Simulation summary

HfVP (Pnma) by r2SCAN meta-GGA -> ΔHf -1.18 eV/atom